First-principles data

| Compound | Symmetry | System | Method | Remark | Substitution energy [eV] |
|---|---|---|---|---|---|
| Hf3Ge2 | P4/mbm | Ta substituting for Hf (6-fold site), 1 in 18 | DFT-HSE06 | doubtful: it includes the strain energy of another functional's geometry | 0.6 |
| Ag2HgSnS2Te2 | C2, No. 5 | substitutional thallium impurity at the mercury site (Tl_Hg), 1 in every 4 substituted | MACE-MPA-0 (machine-learned potential) | - | 0.0 |
| Zn2SiO4-II | - | substitutional carbon impurity at the silicon site (C_Si), 1 in every 8 substituted | BEEF-vdW | doubtful: it includes the strain energy of another functional's geometry | 5.9 |
| ScIrAu2 | P4/mmm, No. 123 | substitutional lanthanum impurity at the scandium site (La_Sc), 1 in every 8 substituted | DFT-r2SCAN | - | 1.2 |
| Y8Sb3Te4 | C2/m, No. 12 | substitutional bismuth impurity at the antimony site (Bi_Sb) (site 1 of 2), 1 in every 6 substituted | DFT-r2SCAN | - | 0.7 |
| KGeTaS5 | P-1, No. 2 | substitutional molybdenum impurity at the tantalum site (Mo_Ta), 1 in every 6 substituted | DFT-PBEsol | - | 2.0 |
| CsHg | P-1, No. 2 | substitutional cadmium impurity at the mercury site (Cd_Hg) (9-fold site), 1 in every 16 substituted | DFT-r2SCAN | - | 0.4 |
| RbNaMg2P2 | P4mm | Ba substituting for Rb, 1 in 8 | DFT-HSE06 | doubtful: it includes the strain energy of another functional's geometry | -0.2 |
| La3Fe2Sn7 | P2/m, No. 10 | substitutional calcium impurity at the lanthanum site (Ca_La) (next to 4 Fe and 10 Sn), 1 in every 6 substituted | DFT-HSE06 | doubtful: it includes the strain energy of another functional's geometry | 1.0 |
| RuCo2CuAl4 | P4/mmm | Ga substituting for Co (site 1 of 2), 1 in 8 | DFT-PBEsol | - | 1.6 |
| Fr2AgInCl6 | Fm-3m, No. 225 | substitutional oxygen impurity at the chlorine site (O_Cl), 1 in every 24 substituted | DFT-HSE06 | doubtful: the run may have ended in a false, metastable or unconverged electronic or spin state | 3.0 |
| Ga8P2As5Sb | Pm, No. 6 | substitutional zinc impurity at the gallium site (Zn_Ga) (site 5 of 8), 1 in every 16 substituted | WC | doubtful: it includes the strain energy of another functional's geometry | 0.5 |